DFT results

B20 CoSi (P213), +1% biaxial strain in the (001) plane by DFT-LDA => atomic volume 10 Å^3/atom
HfMoSi4Zr2 (#47) by r²SCAN (remark: doubtful: it includes the strain energy of another functional's geometry) => ΔH_f -0.4 eV atom⁻¹
litharge (lead monoxide) by DFT-LDA => min. optical phonon freq. at Γ (imag. as negative) 91.04 cm⁻¹
Ca2SeTe (#166), -1% (10-10) biaxial strain by HSE06@PBE => calculated minimum direct energy gap 3.361 eV
TiAl (titanium aluminide) (#187) by GGA-PBE => ΔH_f -0.3 eV atom⁻¹ [expt.: TiAl (γ, P4/mmm): formation enthalpy -75.32 kJ/mol (300 K)]
AlCdS7Y3 (#173), -0.75% (0001) biaxial strain by PET-MAD-S 1.6 (machine-learned potential) => E_strain 0.749 meV atom⁻¹, average in-plane stress (tensile positive) -0.755 GPa
Be12Pt (#139) by DFT-LDA => electronic DOS in a window of about ±0.4 eV centered on the Fermi energy 0.132 states/eV per atom
CeHf3Si4 (#6), +1% [100] uniaxial strain, lateral dimensions fixed by r²SCAN => mean NN distance 2.620 Å, minimum distance from Ce to its nearest neighbors 2.849 Å, first-shell Ce bond distance (max.) 3.075 Å
SnSi2O6 (C2), +0.8% biaxial strain in the (001) plane by GGA-PBEsol => first-shell Si bond distance (max.) 1.638 Å, lattice strain Δd/d_0 of the (001) planes -0.295 %
InGaAlN3 (Cm) by SCAN => CBM effective mass 0.18 m_e
SSeZn2 (#156), ε_[11-20] = -1%, uniaxial by SevenNet-0 (machine-learned potential) (remark: without LO-TO splitting) => top zone-centre optical mode 262 cm⁻¹
Ba2F9FeGa (#4) by PBE+U => magnetic moment 0.3 μ_B/atom